Calculated properties

compound	system	theory	remark	initial-state O 1s binding-energy shift (relative to its element's mean in the defect-free film) [eV]	initial-state O 1s binding-energy shift (relative to the same atom without the defect) [eV]
amorphous In-Ga oxide (In:Ga = 1:5)	O atom (bonded to 1 In and 2 Ga; 2.53 Å from the defect) at an O vacancy holding one H (charge +1; as H on metal; the missing O was bonded to 3 Ga; nearest metals Ga at 1.8 Å, Ga at 2.2 Å, Ga at 2.3 Å, Ga at 2.8 Å and Ga at 3.4 Å)	r2SCAN	not checked against measurements; a learned potential made the glass; without the cell's charged background, about 0.2 eV higher per unit of positive charge; with the core hole its sign may differ	-0.58	0.29